First-principles data

compound; space group; case; measured; theory; result
ZnSnO3; C2/m; (100) surface, 19.0 Å film; -; HSE06@PBE; ionization potential 7.61 eV
monoclinic InSe; -; two-dimensional (2D) nanosheet, 1-layer; bulk InSe (rhombohedral, R3m): smallest direct gap = 1.35 eV; HSE06@PBE; calculated direct gap Eg,dir 2.645 eV